{"compound": "CdSn3Se4", "space_group": "P4/mmm", "system": "(110) surface, 14.7 Å film", "method": "r²SCAN", "E_vac − EF [eV]": 4.0}
{"compound": "MnSe", "space_group": "Pmm2", "system": "Ga substituting for Mn (7-fold site), 1 in 12", "method": "r²SCAN+rVV10", "remark": "doubtful: it includes the strain energy of another functional's geometry", "substitution energy E_sub [eV]": 1.7}
{"compound": "Mg11YCu", "space_group": "C2/m", "system": "neutral Cu-on-Mg antisite (next to 1 Cu, 12 Mg and 1 Y), 52-atom cell, from the pure elements", "method": "HSE06", "remark": "doubtful: it includes the strain energy of another functional's geometry", "formation energy [eV]": 0.4}
{"compound": "In2S3", "space_group": "I41/amd", "system": "Sb substituting for S (site 1 of 3), 1 in 24", "method": "MACE-MPA-0 (machine-learned potential)", "substitution energy E_sub [eV]": 1.9}
{"compound": "(1 0 0)-oriented Ca2Pd2Ga surface", "space_group": "C2/c, #15", "system": "14.3 Å thick film", "method": "r²SCAN", "E_vac − EF [eV]": 3.2}
{"compound": "NbVC", "space_group": "P3m1, #156", "method": "r²SCAN", "electronic DOS in a window of about ±0.4 eV centered on the Fermi energy [states/eV per atom]": 0.526}
{"compound": "EuIn4", "system": "(110)-oriented slab, thickness: approx. 9 Å", "method": "r²SCAN+SOC", "electronic DOS in a window of about ±0.2 eV centered on the Fermi energy [states/eV per atom]": 0.708, "maximum atom-resolved spin moment [μB]": 6.584, "highest atom-resolved orbital moment mL in absolute value [μB]": 0.232}
{"compound": "TiPt5", "system": "(100) film, about 10 Å thick, with Cu for the outermost Pt", "method": "HISS", "E_vac − EF [eV]": 3.7}